Calculated properties

Crystal  Space group  Case  Theory  Result
Rb2CdCl4  I4/mmm  (001) surface, ending in Cl over Rb  r2SCAN+rVV10  outer atoms move out from slab middle (Cl) 0.01 Å
RbCON4H  P-1  (001) surface, ending in 2 N over RbN  r2SCAN  outer atoms move out from slab middle (N) -0.12 Å
Ti3VN4  Cmmm  (110) surface, ending in half a plane of TiV over 2 N  r2SCAN  outer atoms move out from slab middle (Ti) -0.25 Å; outer atoms move out from slab middle (V) -0.36 Å
MgSiP₂ (magnesium silicon phosphide)  Pna2₁, no. 33  (110) surface, terminated by MgP over Mg  r2SCAN  outer atoms move out from slab middle (P) 0.22 Å; outer atoms move out from slab middle (Mg) -0.25 Å
ZrTe₃ (zirconium tritelluride)  P2₁/m, no. 11  (001) surface, terminated by 2 Te over Zr  r2SCAN+rVV10  outer atoms move out from slab middle (Te) 0.01 Å
ordered TiGe₀.₇₅Si₀.₂₅  P2₁/m, no. 11  (014) surface, terminated by Ti₄Ge₃Si over Ti₄Ge₃Si  r2SCAN  outer atoms move out from slab middle (Ti) -0.19 Å; outer atoms move out from slab middle (Ge) 0.15 Å; outer atoms move out from slab middle (Si) 0.07 Å
t-zirconia  -  (100) surface, terminated by a half layer of ZrO₂ over ZrO₂  r2SCAN  outer atoms move out from slab middle (Zr) -0.32 Å; outer atoms move out from slab middle (O) -0.08 Å
CoFeO₅P  Pnma, no. 62  (001) surface, terminated by 2 O over Fe  r2SCAN+U  outer atoms move out from slab middle (O) 0.06 Å
LaRu2P2  I4/mmm  (101) surface, ending in P over Ru  r2SCAN  outer atoms move out from slab middle (P) 0.00 Å
Sm₂O₂Se  P-3m1, no. 164  (10-10) surface, terminated by a half layer of Se over SmO  r2SCAN  outer atoms move out from slab middle (Se) 0.15 Å
Ba5Sr4In4  I4/m  (110) surface, ending in Ba over In  r2SCAN  outer atoms move out from slab middle (Ba) 0.16 Å
L-Mg₂NF  -  (001) surface, terminated by Mg over NF  r2SCAN  outer atoms move out from slab middle (Mg) -0.11 Å
Co₃W  Pmmn, no. 59  (010) surface, terminated by a half layer of Co over WCo  r2SCAN  outer atoms move out from slab middle (Co) -0.06 Å
InIrHo  P-62m, no. 189  (10-10) surface, terminated by Ho over Ir  r2SCAN  outer atoms move out from slab middle (Ho) -0.23 Å
Ti₃O₅ (trititanium pentoxide)  C2/m, no. 12  (100) surface, terminated by 2 O over 2 Ti  r2SCAN  outer atoms move out from slab middle (O) -0.10 Å
RhSmSi₃  I4mm, no. 107  (100) surface, terminated by RhSmSi3 over RhSmSi3  r2SCAN  outer atoms move out from slab middle (Sm) -0.20 Å; outer atoms move out from slab middle (Si) -0.01 Å; outer atoms move out from slab middle (Rh) -0.06 Å
Tb2Co2I  P63/mmc  (0001) surface, ending in half a plane of I over Tb  r2SCAN  outer atoms move out from slab middle (I) -0.16 Å
PbCuYb  P6₃/mmc, no. 194  (10-10) surface, terminated by CuPb over 2 Yb  r2SCAN  outer atoms move out from slab middle (Cu) -0.09 Å; outer atoms move out from slab middle (Pb) 0.20 Å
ScAsS  Pnma, no. 62  (101) surface, terminated by Sc over S  r2SCAN  outer atoms move out from slab middle (Sc) -0.48 Å
SrRh2As2  I4/mmm  (101) surface, ending in As over Rh  r2SCAN  outer atoms move out from slab middle (As) 0.03 Å
Ni₇Ca₃B₂  R-3m, no. 166  (0001) surface, terminated by a half layer of Ni over Ca  r2SCAN  outer atoms move out from slab middle (Ni) -0.32 Å
D019 InTi₃  -  (10-11) surface, terminated by 2 Ti over TiIn  r2SCAN  outer atoms move out from slab middle (Ti) -0.27 Å
Ag2GeTe3  Cmc21  (100) surface, ending in AgTe over GeTe  r2SCAN+rVV10  outer atoms move out from slab middle (Te) 0.06 Å; outer atoms move out from slab middle (Ag) -0.74 Å
ScGa2  Imma  (011) surface, ending in ScGa over Ga  r2SCAN  outer atoms move out from slab middle (Ga) 0.07 Å; outer atoms move out from slab middle (Sc) -0.20 Å